According to r2SCAN+rVV10, tetragonal (P42/nmc) Hf₀.₅Zr₀.₅O₂ with uncompensated O vacancies on 3.12% of the O sites (polar-phase (111) in-plane lattice, ε∥ = -2%, this phase in its lowest-energy epitaxial orientation, single quasirandom Hf₁₆Zr₁₆O₆₂ supercell) (remark: the tetragonal cell is distorted, and is tetragonal only on average; the atoms moved further after the cell was relaxed, which leaves some stress) has a cell volume per cation of 33.03 Å³ and an average in-plane normal stress, (σ1 + σ2)/2, tension positive of -3.2 GPa. According to r2SCAN+rVV10, layered hexagonal (held flat) AlN with B on 25% of the cation sites, with the dopants filling whole columns along c (stress-free, Al36B12N48 cell) has a cell volume per cation of 18.11 Å³ and a ratio of lattice constants c/a of 1.457. At the r2SCAN+rVV10 level, polar Pca2₁ Hf₀.₅Zr₀.₅O₂ containing La on 6.25% of cation sites together with compensating O-site vacancies on 1.56% of O sites (film orientation (001), biaxial strain 0%, one Hf₁₅Zr₁₅La₂O₆₃ SQS, switching path: uniform, via Pbcm, oxygen through the cation planes) shows a transition-state cell volume normalised by the number of cation sites of 33.54 Å³ and a calculated band-gap energy (at the transition state) of 4.01 eV. At the r2SCAN+rVV10 level, 6.25 cat.% La + 3.12 cat.% Ce co-doped tetragonal HfO₂ (P42/nmc) with compensating O vacancies on 1.56% of O sites (no applied stress, one SQS realization with cell contents Hf₂₉La₂CeO₆₃) (remark: the tetragonal cell is distorted, and is tetragonal only on average) shows a cell volume per cation of 33.84 Å³.